Computed values

| formula | symmetry | case | method | remark | result |
|---|---|---|---|---|---|
| CuMg₂GaSe₄ | No. 121 | bands: r2scan, direction: fastest, kelvin: 300, field: 100, length: 50 | Monte Carlo on r2SCAN's valleys | - | maximum electron drift velocity 1.51 10⁷ cm/s; electron vd (100 kV/cm) 1.05 10⁷ cm/s; average electron velocity over the first 50 nm at 100 kV/cm 2.43 10⁷ cm/s |
| KCu₂TaS₄ | No. 40 | - | ensemble Monte Carlo (on r2SCAN's valleys corrected by HSE06) | with couplings borrowed from higher states, still rising where the simulation ends | maximum electron drift velocity 0.30 10⁷ cm/s |
| CdSiN₂ | No. 33 | - | ensemble Monte Carlo (on r2SCAN's valleys corrected by HSE06) | - | maximum electron drift velocity 2.53 10⁷ cm/s; E-field to attain 90% of max. electron velocity 260 kV/cm; Monte Carlo electron mobility along the field 350 cm2/V·s; average carrier energy for electrons under a 100 kV/cm applied field 0.075 eV; average electron velocity over the first 50 nm at 100 kV/cm 1.38 10⁷ cm/s; electron vd (100 kV/cm) 1.48 10⁷ cm/s |
| HfSe₃ | No. 11 | bands: hse06, direction: fastest, kelvin: 300, field: 100, length: 50, deformation: 0.7 | ensemble Monte Carlo (on r2SCAN's valleys corrected by HSE06, with an input set by hand) | with an input chosen by hand, with couplings borrowed from higher states, still rising where the simulation ends | maximum electron drift velocity 1.39 10⁷ cm/s |
| Mg₂CdZnO₄ | No. 31 | bands: hse06, direction: fastest, kelvin: 300, field: 300, length: 50, mass: 0.278, screening: 0.1357 | ensemble Monte Carlo (on r2SCAN's valleys corrected by HSE06, with an input set by hand) | with an input chosen by hand | maximum electron drift velocity 2.40 10⁷ cm/s; E-field to attain 90% of max. electron velocity 290 kV/cm; electron vd (300 kV/cm) 2.22 10⁷ cm/s; average carrier energy for electrons under a 300 kV/cm applied field 0.278 eV; average electron velocity over the first 50 nm at 300 kV/cm 2.10 10⁷ cm/s; Monte Carlo electron mobility along the field 320 cm2/V·s |
| BaCd₂O₃ | No. 44 | bands: hse06, direction: fastest, kelvin: 300, field: 300, length: 50, mass: 0.29 | ensemble Monte Carlo (on r2SCAN's valleys corrected by HSE06, with an input set by hand) | with an input chosen by hand | maximum electron drift velocity 1.70 10⁷ cm/s; E-field to attain 90% of max. electron velocity 270 kV/cm; electron vd (300 kV/cm) 1.63 10⁷ cm/s; average carrier energy for electrons under a 300 kV/cm applied field 0.262 eV; average electron velocity over the first 50 nm at 300 kV/cm 1.59 10⁷ cm/s; Monte Carlo electron mobility along the field 100 cm2/V·s |
| Ga₂TeS₂ | No. 109 | bands: hse06, direction: fastest, kelvin: 300, field: 100, length: 50, height: 0.5 | ensemble Monte Carlo (on r2SCAN's valleys corrected by HSE06, with an input set by hand) | with an input chosen by hand | maximum electron drift velocity 0.833 10⁷ cm/s; E-field to attain 90% of max. electron velocity 130 kV/cm; (v_peak − vd(2E_peak))/v_peak for electrons 16 %; electron vd (100 kV/cm) 0.63 10⁷ cm/s; average carrier energy for electrons under a 100 kV/cm applied field 0.070 eV; average electron velocity over the first 50 nm at 100 kV/cm 0.60 10⁷ cm/s |
| Cu2BeGeSe4 | I-4 | bands: hse06, direction: fastest, kelvin: 300, field: 100, length: 50 | ensemble Monte Carlo (on r2SCAN's valleys corrected by HSE06) | - | maximum electron drift velocity 0.80 10⁷ cm/s; E-field to attain 90% of max. electron velocity 31 kV/cm; (v_peak − vd(2E_peak))/v_peak for electrons 10 %; electron vd (100 kV/cm) 0.75 10⁷ cm/s; average carrier energy for electrons under a 100 kV/cm applied field 0.200 eV; average electron velocity over the first 50 nm at 100 kV/cm 0.951 10⁷ cm/s |